compound	space group	case	functional	remark	highest zone-center phonon frequency [cm⁻¹]
Ni5InP	P4/mmm	-	PET-OMat-S (machine-learned potential)	without LO-TO splitting	379
scandium gallium nitride ScGa<sub>2</sub>N<sub>3</sub>	Imm2, orthorhombic	on the lattice of ScIn2N3	DFT-PBEsol	without LO-TO splitting	486